Calculated properties

When C solute at the Σ7(321)[1̄11] STGB of fcc Ir (most stable interstitial site, one solute atom per 0.83 nm²) is calculated with r2SCAN (remark: this method missed its lab check), the segregation energy relative to an interstitial site in bulk Ir (negative = favorable segregation) is -1.45 eV.

We ran B3LYP-D4/C-PCM on the second intermediate in the aqueous cleavage of the Si-N bond of Si(NH2)3-NH2 (a cluster model of silicon nitride) by OH⁻ with N(CH3)4⁺ (3 further explicit waters, etchant at 1 mol/L, its parts already together, associative path; at this point: adduct) and found that its length of the Si–N bond to the leaving group is 2.219 angstrom, its length of the new Si-O bond is 1.710 angstrom and its angle of the new bond relative to the bond to the leaving group is 178 degrees.

When a pair of neutral Nb and In atoms in vacuum (lowest electronic state found, relative to the separate atoms) is calculated with scalar-relativistic Hartree-Fock (remark: not checked against measurements), the interaction potential at an internuclear distance of 2.4 Å is 0.468 eV.

When the (11-23) twin boundary in corundum Al2O3 is calculated with r2SCAN, the nearest-neighbour Al–Al distance is 2.46 angstrom, the shortest Al-O distance is 1.73 angstrom and the nearest-neighbour O–O distance is 2.47 angstrom.